A surface Zn atom (bonded to 4 O, and to F of the adsorbate; 1.1 Å below the adsorbate-free surface's top heavy atom) beside intact adsorbed ClF3 on hydroxylated wurtzite ZnO(0001) with a bridging OH density of 5.6 × 10¹⁴ cm⁻² (coverage 0.92 per nm²) was studied in r2SCAN+rVV10 (remark: the slab has an unscreened polarization field; partly dissociated, with a bond stretched by over 18%; at best metastable, as a reacted form is lower; a bond of the surface opens), where its shortest Zn–O bond equals 2.00 Å, its largest bond length d(Zn–O) equals 2.19 Å and its Zn–F(ads) bond length equals 2.05 Å.